- AlTlPAs (space group P3m1, #156): r2SCAN meta-GGA calculated smallest direct gap 0.146 eV